1. alpha-quartz SiO2, zirconium–gallium complex (Zr_Si–Ga_Si), defect charge 0, electron spin 1/2, point symmetry ~C1: HSE06 (remark: HSE06, which gave the structure, may spread the hole too far) combined contribution of all gallium atoms to the net spin magnetisation -0.01 electrons, combined contribution of all oxygen atoms to the net spin magnetisation 1.02 electrons, combined contribution of all silicon atoms to the net spin magnetisation 0.00 electrons, combined contribution of all zirconium atoms to the net spin magnetisation -0.01 electrons
2. zinc-blende GaP in F-43m, Hf on Ga's site, charge -1, spin 1, about C3v symmetry: PBEsol on HSE06 geometries combined contribution of all gallium atoms to the net spin magnetisation 0.58 electrons, combined contribution of all hafnium atoms to the net spin magnetisation 0.72 electrons, combined contribution of all phosphorus atoms to the net spin magnetisation 0.71 electrons